optB88-vdW//r2SCAN+rVV10 run on methyl-terminated amorphous SiO2 with residual OH (2.8 Si-CH3 and 1.4 OH per nm²), a model of SiOCH, reaction OH* + OctSH → C8H17S* + H2O (OctSH = 1-octanethiol), 2.90 nm² cell (remark: r2SCAN+rVV10 missed its lab check on barriers; one patch of a glass that a learned potential made; the slab may have a lower form) finished: activation barrier (from the adsorbed state) = 1.54 eV, transition-state energy (relative to the separated reactants) = 0.40 eV
r2SCAN+rVV10 run on bare Pt(111), tetrakis(dimethylamido)hafnium adsorbed on a full inhibitor layer of bis(dimethylamino)dimethylsilane (bound by SiMe2(NMe2)2 → SiC6H17N2* + ½ H2; 1.2 per nm²), 1.67 nm² cell finished: shortest distance from the molecule's Hf to the surface's Pt = 2.89 Å, shortest distance from the molecule's N to the surface's Pt = 2.08 Å, height of the precursor's Hf above the undisturbed layer's top heavy atom = -1.9 Å, net Bader charge of the adsorbed molecule = 0.29 e
rev-vdW-DF2 run on SiH3OH on the (110) surface of tungsten (remark: this method missed its lab check on binding energies; some starts fell apart, so it may be short-lived) finished: harmonic free energy of adsorption at 10 Pa (200 °C) = -1.58 eV, harmonic free energy of adsorption at 10 Pa (300 °C) = -1.31 eV, harmonic free energy of adsorption at 10 Pa (400 °C) = -1.05 eV
r2SCAN+rVV10//rev-vdW-DF2 run on reaction MoO2Cl2* + Si* → MoO2Cl* + SiCl* on Si-terminated tetragonal MoSi2(112) precovered with 12.1 O per nm², 1.24 nm² cell (remark: this method puts whole depositions too far uphill; the surface itself rearranges; an adsorbed state may be short-lived; it may split as it lands; the layer rearranges into a higher form than its reference, and a lower one may exist; the layer rearranges into a lower form than its reference; the layer has a lower arrangement that the search missed; may include a further rebuilding of the surface) finished: reaction energy (each species adsorbed separately) = 0.15 eV
LAK on r2SCAN geometries run on Ge (Fd-3m) with Sb on 1.85% of the Ge sites (8.1×10²⁰ cm⁻³), periodic array of neutral dopants, at the undoped r2SCAN lattice, no spin-orbit coupling, conduction band edge taken at L (remark: not checked against measurements; the sampled k-points may miss some valleys) finished: Fermi level above the conduction band edge (undoped host with as many electrons in jellium) = 0.397 eV
DFT (r2SCAN) run on amorphous indium gallium zinc oxide with an atomic ratio of In:Ga:Zn = 1:3:6, Zn atom (bonded to 4 O; 2.40 Å from the defect) at an O vacancy (charge +2; the missing O was bonded to 1 Ga and 3 Zn; nearest metals Ga at 2.1 Å, Zn at 2.4 Å, Zn at 2.4 Å, Zn at 2.6 Å and Zn at 2.9 Å) (remark: such values missed their lab check; a learned potential made the glass; includes a lasting rearrangement of the glass) finished: quadrupole coupling C_Q of ⁶⁷Zn = 24.5 MHz, field-gradient asymmetry η = 0.83
DFT (r2SCAN) run on zinc-blende GeSi (F-43m), Ni on Si's site finished: unpaired electrons (charge -1) = 1, local moment on the Ni atom (charge -1, in its PAW sphere) = 0.49 μB
RPBE//rev-vdW-DF2 run on reaction Si(CH3)(N(C(CH3)(NCH(CH3)2))(CH(CH3)2))* → SiN(C(CH3)(NCH(CH3)2))(CH(CH3)2)* + CH3* on Cu(111) finished: activation barrier from the adsorbed reactant = 1.23 eV